Computed values

Crystal & Symmetry & System & Method & Remark & E$_{vac}$ − E$_{VBM}$ [eV] & experiment \\
\hline
ZrSn$_2$Se$_3$S$_3$ & - & 2D sheet & HSE03 & doubtful & 6.62 & - \\
GeS & - & Te substituting for S in a sheet, 1 in 16 & DFT-LDA & - & 4.65 & - \\
GeSb$_2$Se$_4$ & R$\bar{3}$m & (11$\bar{2}$0) slab, film thickness 7.7 Å & GGA-PBEsol & - & 4.78 & - \\
indium gallium aluminum arsenide (InGaAlAs$_3$) & Imm2 & (010) slab, film thickness 6.2 Å & GGA-PBEsol & - & 5.05 & - \\
In$_6$PN$_5$ & P31m & (10$\bar{1}$0) slab, film thickness 10.9 Å & DFT-LDA & - & 5.37 & - \\
α-LiFeO2-type LiInO$_2$ & - & (100) slab, film thickness 6.5 Å & GGA-PBE & - & 5.51 & - \\
rutile GeO$_2$ & - & (101) slab, film thickness 4.8 Å & GGA-PBEsol & - & 8.96 & - \\
Mg$_2$AsCl & R3m & (11$\bar{2}$0) slab, film thickness 8.7 Å & GGA-PBEsol & - & 5.29 & - \\
MgCdSSe & P3m1 & (11-20) surface, 16.7 Å film & r²SCAN & - & 6.47 & - \\
wurtzite ZnS & - & (10$\bar{1}$0) slab, film thickness 16.2 Å & HSE & - & 6.57 & ZnS (phase not stated): ionisation energy = 7.5 eV \\
magnesium tin oxide (MgSn$_3$O$_4$) & I4mm & 2D sheet, 2-layer-thick film & DFT-LDA & doubtful & 5.39 & - \\
ordered Mg$_{0.5}$Cd$_{0.5}$Se & R3m & (11$\bar{2}$0) slab, film thickness 4.3 Å & HSE06@PBE & - & 6.70 & - \\
calcium chloride (CaCl$_2$) & Fm$\bar{3}$m & (110) slab, film thickness 9.4 Å & r²SCAN & - & 6.61 & - \\
Al$_3$NPAs & P3m1 & (11$\bar{2}$0) slab, film thickness 3.7 Å & WC & - & 5.56 & - \\
vacancy-ordered double perovskite Cs$_2$PtBr$_6$ & Fm$\bar{3}$m & (110) slab, film thickness 7.8 Å & r²SCAN & - & 6.67 & - \\
ordered Ge$_{0.75}$Si$_{0.25}$ & P6$_3$mc & (10$\bar{1}$0) slab, hydrogen-terminated film, 6.9 Å thick & GGA-PBEsol & - & 4.53 & - \\
BiAsSeTe$_2$ & R3m & 2D sheet, layer number N = 1 & optB86b-vdW & - & 5.29 & - \\
MgSc$_2$GeO$_6$ & P2$_1$/c & (010) slab, film thickness 10.6 Å & GGA-PBEsol & - & 6.41 & - \\
ordered MoSe$_{0.5}$S$_{1.5}$ & Cm & 2D sheet, 2-layer-thick film & DFT-LDA & doubtful & 5.04 & - \\
indium gallium arsenide (In$_2$GaAs$_3$) & P3m1 & (11$\bar{2}$0) slab, film thickness 6.3 Å & GGA-PBEsol & - & 4.97 & - \\
Ge-III & - & (001) slab, hydrogen-terminated film, 10.5 Å thick & DFT-LDA & - & 4.73 & - \\
GeSi2 & P3m1 & (11-20) surface, 3.9 Å film, hydrogen-capped & HSEsol & - & 5.49 & - \\
ordered MgI$_{0.75}$Br$_{1.25}$ & - & 2D sheet & r2SCAN+rVV10 & - & 6.63 & - \\
matlockite-type SmOCl & - & (100) slab, film thickness 3.9 Å & GGA-PBEsol & doubtful: the cell isn't fully relaxed & 5.66 & - \\